DFT results

Formula  Symmetry  Method  Nearest neighbours (U–S) [Å]  Nearest neighbours (La–S) [Å]  Nearest neighbours (Tl–S) [Å]
Tl3La3US8  R-3m  r2SCAN+rVV10  2.73  2.88  3.25